Calculated properties

| compound | symmetry | theory | remark | result |
|---|---|---|---|---|
| MnAlSi | P4/nmm | r2SCAN | - | shear modulus of elasticity 81.6 GPa; Young's modulus (Y) 204 GPa; Poisson ratio (ν) 0.25; mass density 4.37 g/cm³; bulk modulus −V(∂P/∂V) 134 GPa; elastic anisotropy (universal index) 0.49 |
| YRhAg2 | #139 | r2SCAN | metallic, and in good metals electrons carry most of the heat | K/μ 2.70; longitudinal sound velocity 4.26 km/s; speed of sound (transverse waves) 2.12 km/s; average sound velocity 2.38 km/s; Debye temperature θD 269 K; minimum lattice contribution to the thermal conductivity 0.68 W/m-K |